- anatase (TiO$_{2}$), F$_{i}$ center: r2SCAN (remark: this charge state isn't settled) d$_{min}$(F–Ti), q = +3 2.07 angstrom
- tetragonal perovskite TiBaO$_{3}$, F$_{i}$ center: HSE06 (remark: the perfect host is probably unstable at 0 K; the guest may have taken a host atom's site) d$_{min}$(F–Ti), q = +2 2.10 angstrom